Calculations on triclinic AlAg2AsS4 [P1] ((001) biaxial strain, ε∥ = +2.4%, ε⊥ = 0) with hybrid DFT (HSE06) yield a calculated Eg of 2.1 eV.